With r2SCAN, we obtain for K2NiF4-type Ba2O4Zr a polaronic electron mass of 1.4 mₑ and a hole polaron effective mass of 7.2 mₑ.